Calculated properties

Q: What does r2SCAN+U+rVV10 give for NaW6CCl18 (P1)?
A: The mean Bader basin volume (Na) is 9.3 Å³, the mean Bader basin volume (W) is 12.9 Å³, the mean Bader basin volume (C) is 11.0 Å³ and the mean Bader basin volume (Cl) is 27.6 Å³.

Task: estimate the r2SCAN+rVV10 result for C6H16N6NiS2 (P-1).
Answer: energy above hull 196 meV/atom, cohesive energy 4.09 eV/atom and density 1.74 g/cm³

Q: What does r2SCAN meta-GGA give for La2Pd4CuSn3 (P-4m2)?
A: The width of hyperbolic range is 0.00 eV and the mean interband ε2 from 800 to 2500 nm is 30.

Q: What does r2SCAN meta-GGA give for K4GeO4 (P21/c)?
A: The nearest neighbours (Ge–O) is 1.77 Å and the nearest neighbours (K–O) is 2.58 Å.

Task: estimate the r2SCAN+rVV10 result for TlCdBrCl2 (Cmcm).
Answer: electron density of states mass 1.0 m_e, effective density of conduction states at 300 K 2.7e+19 per cm³, distance to the next conduction band 1.11 eV, hole mass 2.0 m_e, hole density of states mass 3.0 m_e and effective density of valence states at 300 K 1.3e+20 per cm³

Task: estimate the r2SCAN shifted to the HSE06 gap result for MgSiO3 (Pna21).
Answer: onset of direct absorption at 1 per μm 7.18 eV, calculated onset above band gap 0.42 eV, onset of direct absorption at 10 per μm 8.20 eV, direct absorption at 589 nm 0.00 per μm and efficiency of an ideal solar cell 0.5 μm thick by direct absorption 0.0 %

Q: What does r2SCAN+rVV10 give for BaAu2AsSe4 (I222)?
A: The nearest neighbours (Au–Se) is 2.45 Å, the nearest neighbours (As–Se) is 2.49 Å and the nearest neighbours (Ba–Se) is 3.38 Å.

Q: What does r2SCAN meta-GGA give for V5SiB2 (I4/mcm)?
A: The elastic constant (C11) is 509 GPa, the elastic constant (C12) is 104 GPa, the elastic constant (C13) is 123 GPa, the elastic constant (C33) is 441 GPa, the elastic constant (C44) is 195 GPa and the elastic constant (C66) is 172 GPa.

Task: estimate the r2SCAN meta-GGA result for V2ZnC (R3m).
Answer: field gradient Vzz (Zn) -6.61 ×10²¹ V/m², field gradient's asymmetry (Zn) 0.00, quadrupole coupling size (Zn) 19.5 MHz, highest NQR line (Zn) 5.85 MHz, field gradient Vzz (C) 0.32 ×10²¹ V/m² and field gradient's asymmetry (C) 0.00

Q: What does r2SCAN+rVV10 give for C13H17NO4 (P-1)?
A: The mean Bader basin volume (C) is 8.8 Å³, the mean Bader basin volume (H) is 6.1 Å³, the mean Bader basin volume (O) is 16.0 Å³ and the mean Bader basin volume (N) is 13.3 Å³.

Q: What does r2SCAN meta-GGA give for Mg2VIr3 (Cmmm)?
A: The states at the Fermi level per eV per atom of its element (V 3d) is 0.76 and the states at the Fermi level per eV per atom of its element (Ir 5d) is 0.16.

Q: What does r2SCAN meta-GGA give for AgAu4Zn (C2/m)?
A: The states at the Fermi level per eV per atom of its element (Ag 4d) is 0.045, the states at the Fermi level per eV per atom of its element (Au 5d) is 0.079 and the states at the Fermi level per eV per atom of its element (Zn 3d) is 0.005.